Simulation summary

| formula | case | functional | average Zr–O(carboxyl) bond length [Å] | mean Zr–O(hydroxo) distance [Å] | average Zr–Ow bond distance [Å] | number of H-bonds donated to outer-shell waters | no. of H-bonds accepted from outer H₂O |
|---|---|---|---|---|---|---|---|
| [Zr(C3H3O4)(OH)(H2O)4]2+ cation in aqueous media | pentagonal bipyramidal, singlet, ligand bound by 2 carboxyl O, protonated at carboxyl O; ligand, in any protonation state: malonate | B3LYP-D4/C-PCM with 12 explicit outer waters | 2.172 | 1.983 | 2.240 | 10 | 3 |